According to HSEsol, ErTiSi [P4/nmm] (+1.6% biaxial strain in the (110) plane) has a calculated E_gap of 0.00 eV.

At the LDA level, TiSn2NbS8 [P3m1, #156] shows an E_form of -0.88 eV/atom.

According to PET-OMat-S (machine-learned potential), FeTi2Si2 [C2/m, #12] (-1% biaxial strain parallel to (001)) has an E_strain of 2.797 meV atom⁻¹ and a mean in-plane stress σ_∥ (positive = tensile) of -3.183 GPa.

At the optB88-vdW level, C24H12Cl4N4O2S8 [P-1, #2] (0.5 GPa) shows a calculated E_gap of 0.00 eV.

At the PBEsol level, Pb2SnTiO6 [P4/mmm, #123] shows an E_onset (α = 10 μm⁻¹) of 3.131 eV, a reflectance at 589 nm of 25.04 %, a refractive index at 589 nm of 3.003, a k at 589 nm of 0.004, a refractive index at 193 nm of 2.119 and a k at 193 nm of 1.958.

According to r2SCAN, SrCaPd2Cd4Si2 [C2, #5] has a calculated E_gap of 0.00 eV.

At the PET-OMAD-S (machine-learned potential) level, Ga2AlPAs2 [Imm2, #44] shows a mean atomic volume of 21.9 Å³ per atom.

According to r2SCAN, CdSb2 [P-3m1, #164] has a polycrystalline transverse sound velocity of 1.680 km/s and a Debye characteristic temperature from elastic data of 183.5 K.

At the r2SCAN level, Ti4TaSi5 [P4/mmm] (on the lattice of Ti4TaAl5) shows an electronic DOS in a window of about ±0.2 eV centered on the Fermi energy of 0.568 states/eV per atom.

At the PBEsol level, Au2CO3 [P2_1/m, #11] shows a mean atomic volume of 13.6 Å³ per atom.

According to HSE06, CaZnPH [P63mc] has a calculated lowest direct bandgap of 2.934 eV.

At the r2SCAN level, Ca3MgSi6 [Pm, #6] shows an E_form of -0.13 eV/atom.